Computed values

Calculations on a Ga dangling bond (backed by three N) with Zn in place of the Ga near the interface of Al2SiO5 on GaN(0001) (in the GaN, 0.8 Å away from interface 1 with Al₂SiO₅, gallium face (0001)) with hybrid DFT (HSE06) (remark: one site in one model; a hybrid's energy for a metal is a doubtful reference; not checked against measurements) yield a passivation reaction energy (negative if exothermic) exchanging atoms with hcp Zn and α-Ga (Fermi level at mid-gap of GaN) of 0.54 eV.